First-principles data

| Formula | Case | Method | Remark | Core-level In 3d binding-energy shift (relative to its element's mean in the defect-free film) [eV] |
|---|---|---|---|---|
| low-density a-InGaZnO$_4$ model with ρ = 4.75 g·cm⁻³ | In atom (neighbours O at 2.04, 2.07, 2.14, 2.16 and 2.23 Å; nearest metal Ga at 2.98 Å), sample 8, generated by quenching, no defect introduced | r2SCAN ΔSCF | not checked against measurements; a learned potential made the glass | -0.14 |